First-principles data

PbZnSSe [Cm]
functional: PBEsol
orientationally averaged effective hole mass (harmonic average): 0.335 m₀